First-principles data

We ran rev-vdW-DF2 on C2H2* → CHC* + H* on CsCl-type RuSi(110), Ru/Si termination, 9.3 SiCl per nm² precoverage (0.97 nm² surface supercell) (remark: this method missed its lab check on clean surfaces' barriers; the surface itself rearranges; the layer rearranges into a lower form than its reference; the layer has a lower arrangement that the search missed; the top lies below the separated reactants or products) and found that its transition-state energy relative to the adsorbed reactant is 1.44 eV.